With HSE06 hybrid DFT, we obtain for C24H26Co in P-1 a sizes of the largest moments within atomic spheres (Co) of 0.91 μB.
With HSE06 hybrid DFT, we obtain for Mo4FeMg3Sr8O24 in C2/m, no. 12 a sizes of the largest moments within atomic spheres (Fe) of 3.54 μB.